First-principles data

Within DD-RSH-CAM, Y on C's site in 3C-SiC in F-43m (remark: this method missed its lab check) is found to have a highest stable charge of 4 e and a lowest stable charge of 0.00 e.

B incorporated on the Hf sublattice (B_Hf) in o-HfO2 in No. 29 was studied in r2SCAN with HSE06 band edges (remark: the carriers may be the host's own; a charge may not be stable; this method missed its lab check), where its highest stable charge equals 3 e.

Ta on Hf's site in HfZrO4 in P21 (an ordered alloy) was studied in r2SCAN with HSE06 band edges (remark: this method missed its lab check), where its highest stable charge equals 1 e and its lowest stable charge equals -3 e.

Ba incorporated on the Mo sublattice (Ba_Mo) in 2H-MoS2 was studied in HSE06 (remark: a further charge may be stable), where its highest stable charge equals 0.00 e.